We ran MS1 on SiGeN2O (space group P21) and found that its Si2N2O–Ge2N2O mixing energy (Cmc21 endmembers as reference) is 3.071 meV atom⁻¹.